Calculated properties

compound	symmetry	case	functional	remark	result
gaseous GeH2F2	-	name: difluorogermane	binary-encounter-Bethe (BEB) theory on G0W0 levels//ωB97X-D3(BJ)	not checked against measurements	electron-impact TICS at 200 eV 5.07 Å²; electron-impact TICS at 500 eV 3.21 Å²; electron-impact TICS at 1000 eV 2.01 Å²
Ge-H bond cleavage of cluster GeH2(GeH3)-H (Ge model) by OH⁻(aq) with N(CH3)4⁺(aq)	-	3 further explicit waters, etchant at 1 mol/L, its parts already together, direct path with no adduct	ωB97M-V/SMD//B3LYP-D4	this method missed its lab check; rough, as its top isn't a saddle; ωB97M-V's barriers for Ge and SiGe are far above those from measured etch rates	activation free energy at 25 °C (largest rise from the reactants or any earlier minimum) 111.0 kJ mol⁻¹; log10 of the pseudo-first-order Eyring rate constant per bond in s⁻¹ at 25 °C and 1 mol/L preassociated etchant -6.6
Ge(111), with one H on each top Ge atom, after replacing 7.2 H per nm² by Cl	-	1.25 nm² cell	r2SCAN+rVV10	this method missed its lab check on level shifts	vacuum potential energy step change from the unmodified surface, relative to the deep-slab potential 1.70 eV
Ru2Al3	I4/mmm	rhodium substituting for ruthenium (Rh_Ru)	optB86b-vdW on r2SCAN geometries	not checked against measurements	Rh impurity formation energy, referenced to bulk Rh and bulk Ru -0.78 eV
In vacancy near the Al2O3/cation-terminated In0.5Ga0.5As(001) interface	-	6.4 Å into the In0.5Ga0.5As from interface 2, the lower cation-terminated (001) face of In0.5Ga0.5As against Al2O3, at a site bonded to 4 As	TASK	one site in one model; the same calculation in HSE06 missed its lab check	defect effective U parameter centered on charge state -2 0.43 eV
GaN (P63mc) with In on 1.39% of the Ga sites (6.1×10²⁰ cm⁻³)	-	periodic array of neutral dopants, at the undoped r2SCAN lattice, no spin-orbit coupling	LAK on r2SCAN geometries	not checked against measurements	number of free carriers each dopant contributes to the host bands 0.00
rutile MgF2	P42/mnm	Nb on Mg's site, in the growth that favours it most, with chemical potentials relative to the elements of 0 eV for Nb and -3.05 eV for Mg	r2SCAN with HSE06 band edges	the defect may not keep this charge in a larger cell; not checked against measurements	E_f(q = -1, E_F = E_VBM) 12.45 eV
amorphous Ga-Zn-O with Ga:Zn = 5:1	-	O atom (bonded to 3 Ga; 1.42 Å from the defect) at an O vacancy (charge +2; the missing O was bonded to 3 Ga; nearest metals Ga at 1.6 Å, Ga at 2.2 Å, Ga at 2.6 Å, Ga at 3.3 Å and Ga at 3.4 Å)	r2SCAN	not checked against measurements; a learned potential made the glass; includes a lasting rearrangement of the glass; without the cell's charged background, about 0.2 eV higher per unit of positive charge; with the core hole its sign may differ	initial-state O 1s core-level binding energy shift relative to the O average in the defect-free film -0.16 eV; O 1s binding energy shift in the initial-state approximation, relative to the same atom without the defect 0.11 eV
HfZrO4	Pc	F on O's site next to W on Hf's site, polar orthorhombic phase, Hf and Zr in alternate (001) planes, charge +1, spin 1, on the O site with 2 Hf and 1 Zr at a mean 2.11 Å, about C1 symmetry, nucleus: O with 1 W at 2.07 Å, 2 Zr at 2.15 to 2.28 Å and 1 Hf at 2.23 Å, 2.07 Å from the atom with the most spin	HSE06	-	smallest-magnitude principal value of the ¹⁷O hyperfine tensor 0.65 MHz; intermediate-magnitude principal value of the ¹⁷O hyperfine tensor -2.60 MHz; ¹⁷O HFC principal value A_ii (greatest in magnitude) 5.53 MHz; core-polarisation term of the isotropic ¹⁷O HFCC 1.72 MHz
β-Si3N4(0001) with 6.0 NH2/nm² and 6.0 NH/nm²	-	band of the Si-N stretch of NH2 bonded to Hf and Si (4 modes per cell) at the reacting site before the step N-H* + N-HfCl3* → (N)2HfCl2* + HCl (earlier: HfCl4 binds at N-H and loses Cl as HCl), 1.5 nm² cell	r2SCAN+rVV10	such values missed their lab check in r2SCAN+rVV10	ω_harm (lowest mode of the band) 770 1/cm; harmonic wave number of the uppermost mode in the band 841 1/cm; harmonic wavenumber for polarization perpendicular to the surface 829 1/cm; ω_harm (E ∥ surface) 795 1/cm
solid Mg(C11H25N2Si)2 (C11H25N2Si has SMILES CC(C)[N-][Si](C)(C)CN1CCCCC1)	-	molecular crystal, space group P21/c, 4 formula units per primitive cell	r2SCAN-D4//rev-vdW-DF2	the same calculation in rev-vdW-DF2 missed its lab check on differences between like compounds	E_sub (no ZPE or thermal corrections) 127.1 kJ mol⁻¹; approximate solid-to-gas enthalpy change at 298 K (static energy change − 2RT) 122.1 kJ mol⁻¹; D4 dispersion correction to the static sublimation energy 91.7 kJ mol⁻¹
Ta(NH3)Cp2 adsorbed on N-terminated ε-TaN(10-11)	-	-	r2SCAN+rVV10//rev-vdW-DF2	the same calculation in rev-vdW-DF2 missed its lab check	formation energy relative to Ta(s), CH4(g), NH3(g) and H2(g) 8.17 eV
amorphous In-Zn oxide (In:Zn = 2:1)	-	In atom (bonded to 5 O at 2.08 to 2.29 Å), defect-free, quenched sample 4	r2SCAN	such values missed their lab check, which had only other elements; a learned potential made the glass	nuclear quadrupole interaction constant C_Q(¹¹⁵In) -278 MHz; EFG asymmetry parameter η 0.62
bare Ru(0001) surface	-	band of the C-H stretch of CH bonded to two C and two Ru (2 modes per cell) at the reacting site after the step RuCp2 → C10H9Ru* + H* (RuCp2 dissociates at a C-H bond of a ring), 1.0 nm² cell	rev-vdW-DF2	such values missed their lab check in r2SCAN+rVV10; the product may have lower forms	ω_harm (intensity-weighted mean) 3048 1/cm
an extra Fe atom in fluorosilicate glass (SiOF) with 7% F	-	charge +1, Fermi level at mid-gap, mean over cells' lowest sites	HSE06 on r2SCAN geometries	not checked against measurements; the glass is a bond-switching model	solution energy relative to a free Fe atom -1.42 eV
hydroxylated wurtzite ZnO(10-10) with 3.0 terminal OH, 3.0 bridging OH and 3.0 H2O per nm²	-	C atom (in C5H5Mg; bonded to H, 2 C and Mg; one of 5 alike) of the adsorbed product of the step O-H* + MgCp2 → O-Mg(C5H5)* + CpH, coverage 0.75 per nm²	PBEsol ΔSCF on r2SCAN+rVV10 geometries	not checked against measurements; the product may have lower forms	C 1s core-level shift with respect to C bound to H, 2 C and Mg in gas-phase magnesocene -1.77 eV